Calculated properties

transition-state theory on HSE06-D3(BJ)//r²SCAN+rVV10 run on amorphous SiO2 with 4.1 OH per nm², carrying the product of Ru(chd)(CO)3 → Ru(chd)(CO)2* + CO, reaction Ru(chd)(CO)2* + H2 → RuH(CO)2(chd·H)*, 1.45 nm² periodic slab, gas held at 10 Pa (remark: not checked against measurements; one patch of a glass that a learned potential made; the precursor's own reaction is doubtful; the slab has a lower form; with estimated vibrations) finished: log10 k_fwd (k_fwd in s⁻¹, adsorbed reactant) at 250 °C = -3.4